First-principles data

thermal ALD of NiSi2 on Si-terminated NiSi2(111) from Ni(CH2CHCH2)Cp, then SiH2Cl2, doses: 10 Pa for 2 s then 100 Pa for 10 s, with 5 s purges; a mean-field microkinetic model on rev-vdW-DF2 (worse than guessing on published processes) (remark: this model missed its lab check; growth from the precursor alone may be false; the model has no sink for the precursor's carbon, so any that stays limits growth; some by-products' volatility is assumed; saturation is unsure, as dense layers rebuild the surface; no growth of NiSi2, with solid C favoured; that may be false, as this functional puts deposition too far uphill); net growth per cycle (GPC) of Ni at 200 °C: 0.00 atoms/nm²; net growth per cycle (GPC) of Si at 200 °C: 0.00 atoms/nm²; net growth per cycle (GPC) of Ni at 300 °C: 0.00 atoms/nm²; net growth per cycle (GPC) of Si at 300 °C: 0.00 atoms/nm²
thermal ALD of Ni2Si on Ni-terminated δ-Ni2Si(100) (axes b < a < c) from NiCp2, then Si3H8, doses: 10 Pa for 2 s then 100 Pa for 10 s, with 5 s purges; a mean-field microkinetic model on optB88-vdW//rev-vdW-DF2 (worse than guessing on published processes) (remark: this model missed its lab check; the model has no sink for the precursor's carbon, so any that stays limits growth; saturation is unsure, as dense layers rebuild the surface; no growth of Ni2Si, with solid SiC favoured; that may be false, as this functional puts deposition too far uphill); net growth per cycle (GPC) of Ni at 100 °C: 0.00 atoms/nm²; net growth per cycle (GPC) of Si at 100 °C: 0.00 atoms/nm²; net growth per cycle (GPC) of Ni at 200 °C: 0.00 atoms/nm²; net growth per cycle (GPC) of Si at 200 °C: 0.00 atoms/nm²
thermal atomic layer deposition of NiSi on the Ni/Si-terminated NiSi(111) surface with sequential pulses of cyclopentadienylnickel nitrosyl and SiH3Cl, doses: 10 Pa for 2 s then 100 Pa for 10 s, with 5 s purges; a mean-field microkinetic model on rev-vdW-DF2 (worse than guessing on published processes) (remark: this model missed its lab check; the model has no sink for the precursor's carbon, so any that stays limits growth; some by-products' volatility is assumed; saturation is unsure, as dense layers rebuild the surface; no growth of NiSi, with solid C favoured; that may be false, as this functional puts deposition too far uphill; not yet steady); net growth per cycle (GPC) of Ni at 300 °C: 0.0099 atoms/nm²; net growth per cycle (GPC) of Si at 300 °C: 0.034 atoms/nm²